## monoclinic neodymium rhodium antimonide (NdRh3Sb2) in #12
RPBE results
remark: +0.08 eV on another face
ΔE_N* − ΔE_O* (RPBE): 0.753 eV